DFT results

According to TASK, oxygen vacancy near the a-ZrO2/a-Al2O3 interface (depth in a-ZrO2 = 5.4 Å, relative to interface 1) (remark: one site in one model; a metastable level in HSE06; the same calculation in HSE06 missed its lab check) has a thermodynamic transition level ε(+1/0) relative to the valence band maximum of amorphous ZrO2 of 3.67 eV.